Simulation summary

With PBEsol+DMFT, we obtain for Al5 Cu4 Fe2 In3 [C2, No. 5] a maximum dynamically screened moment of a d shell in the paramagnetic state of 0.795 μB, a maximum short-time (τ = 0) d-shell moment of 1.780 μB and an effective mass enhancement of 1.704.